According to PBE+rVV10L, hcp Al [P63/mmc] has a density of states within about 0.2 eV of the Fermi energy of 0.415 states/eV per atom.